DFT results

formula; method; remark; thermodynamic threshold energy at 0 K [eV]
gas-phase ion-pair formation e⁻ + ZnMe(OH) → ZnMe⁺ + OH⁻ + e⁻; PBE0-D3(BJ)//ωB97X-D3(BJ); not checked against measurements; 9.93